{"formula": "orthorhombic PtNaSi", "sg": "Pnma", "xc": "r2SCAN+rVV10", "cell volume per atom [A^3/atom]": 16.8}
{"formula": "monoclinic BiPbNaSe3", "sg": "Pm", "xc": "r2SCAN+rVV10", "cell volume per atom [A^3/atom]": 27.3}
{"formula": "LaCuTeSe", "sg": "P3m1", "xc": "DFT (r2SCAN)", "net magnetic moment μ [μB per atom]": 0.00}
{"formula": "trigonal Hg2Ca2Po", "sg": "P-3m1", "xc": "r2SCAN, from the Fermi surface", "average plasma frequency [eV]": 2.75}